formula	system	theory	remark	bond dissociation energy at 0 K [eV]
reaction HNO(g) → NO(g) + H(g)	-	PBE0-D3(BJ)//ωB97X-D3(BJ)	not checked against measurements	1.87
gas-phase dissociation Ni(EtCp)H → Ni(EtCp) + H	-	ωB97M-V//ωB97X-D3(BJ)	not checked against measurements	2.83
gas-phase dissociation GeCl2(OiPr) → GeCl2 + OiPr	-	ωB97M-V//ωB97X-D3(BJ)	not checked against measurements	1.70
gas-phase dissociation CH2=C=CH2 → CH2C≡CH + H	parent molecule: allene	B2GP-PLYP-D3(BJ)//ωB97X-D3(BJ)	not checked against measurements	3.77
the gas-phase dissociation SbO2(OH) → SbO2 + OH	-	B2GP-PLYP-D3(BJ)//ωB97X-D3(BJ)	not checked against measurements	2.90
gas-phase dissociation SeCl(OMe) → SeCl + OCH3	-	B2GP-PLYP-D3(BJ)//ωB97X-D3(BJ)	not checked against measurements	2.32
the gas-phase dissociation GeF3Br → GeF2Br + F	-	PBE0-D3(BJ)//ωB97X-D3(BJ)	not checked against measurements	4.98
gas-phase dissociation TiMeCl → TiCl + CH3	-	ωB97M-V//ωB97X-D3(BJ)	not checked against measurements	2.75
gas-phase dissociation GaCl2(SMe) → GaCl(SMe) + Cl	-	CCSD(T)//ωB97X-D3(BJ)	not checked against measurements	4.26
the gas-phase dissociation B(NMe3) → B + NMe3	-	ωB97M-V//ωB97X-D3(BJ)	not checked against measurements	0.90
the gas-phase dissociation n-C5H12 → CH3CH2CHCH2CH3 + H	parent molecule: pentane	PBE0-D3(BJ)//ωB97X-D3(BJ)	not checked against measurements	3.99
reaction InBr$_{3}$(C$_{2}$H$_{4}$)(g) → InBr$_{2}$(C$_{2}$H$_{4}$)(g) + Br(g)	-	CCSD(T)//ωB97X-D3(BJ)	not checked against measurements	3.33
the gas-phase dissociation CF3COOH → CF3 + HOCO	parent molecule: trifluoroacetic acid	PBE0-D3(BJ)//ωB97X-D3(BJ)	not checked against measurements	3.71
the gas-phase dissociation SnMe3F → SnMe3 + F	-	CCSD(T)//ωB97X-D3(BJ)	not checked against measurements	5.39
reaction MoO$_{2}$Cl$_{2}$(AsH$_{3}$)(g) → MoO$_{2}$Cl$_{2}$(g) + AsH$_{3}$(g)	-	r2SCAN-D4//ωB97X-D3(BJ)	not checked against measurements	0.02
gas-phase dissociation As(NMe2)3 → As(NMe2)2 + NMe2	-	ωB97M-V//ωB97X-D3(BJ)	not checked against measurements	2.44
gas-phase dissociation Si(OMe)3(O2CH) → Si(OMe)2(O2CH) + OCH3	-	PBE0-D3(BJ)//ωB97X-D3(BJ)	not checked against measurements	4.73
reaction SnCl(OH)$_{3}$(g) → Sn(OH)$_{3}$(g) + Cl(g)	-	r2SCAN-D4//ωB97X-D3(BJ)	not checked against measurements	3.64
gas-phase dissociation SnMe2(NMe2) → SnMe2 + NMe2	-	r2SCAN-D4//ωB97X-D3(BJ)	not checked against measurements	1.58
reaction GeOCl(g) → GeO(g) + Cl(g)	-	ωB97M-V//ωB97X-D3(BJ)	not checked against measurements	1.38
gas-phase dissociation Ta(NtBu)(NMe2)2 → Ta(NtBu)(NMe2) + NMe2	-	r2SCAN-D4//ωB97X-D3(BJ)	not checked against measurements	3.93
the gas-phase dissociation SiH(NH2)3 → Si(NH2)3 + H	-	ωB97M-V//ωB97X-D3(BJ)	not checked against measurements	4.09
gas-phase dissociation nBuNH2 → CH3CH2CH2CH2NH + H	parent molecule: butylamine	PBE0-D3(BJ)//ωB97X-D3(BJ)	not checked against measurements	4.04
gas-phase dissociation GaCl2(NMe2) → GaCl2 + NMe2	-	B2GP-PLYP-D3(BJ)//ωB97X-D3(BJ)	not checked against measurements	3.24
gas-phase dissociation Mo(NtBu)(OH) → Mo(NtBu) + OH	-	PBE0-D3(BJ)//ωB97X-D3(BJ)	not checked against measurements; a ground state's spin is unsure	5.21
gas-phase dissociation GeMe2Cl → GeMe2 + Cl	-	ωB97M-V//ωB97X-D3(BJ)	not checked against measurements; a structure keeps a stray imaginary mode	3.10
the gas-phase dissociation Hf(NEtMe)4 → Hf(NEtMe)3 + NEtMe	-	PBE0-D3(BJ)//ωB97X-D3(BJ)	not checked against measurements	3.94
the gas-phase dissociation SF6 → SF5 + F	-	B2GP-PLYP-D3(BJ)//ωB97X-D3(BJ)	not checked against measurements	4.24
gas-phase dissociation GeMeI2 → GeI2 + CH3	-	ωB97M-V//ωB97X-D3(BJ)	not checked against measurements	1.42
gas-phase dissociation Si(NMe2)3(OiPr) → Si(NMe2)3 + OiPr	-	r2SCAN-D4//ωB97X-D3(BJ)	not checked against measurements	4.89
reaction TiF$_{3}$Cl(g) → TiF$_{2}$Cl(g) + F(g)	-	ωB97M-V//ωB97X-D3(BJ)	not checked against measurements	5.43
reaction GaH(PH$_{3}$)(g) → Ga(PH$_{3}$)(g) + H(g)	-	PBE0-D3(BJ)//ωB97X-D3(BJ)	not checked against measurements	2.66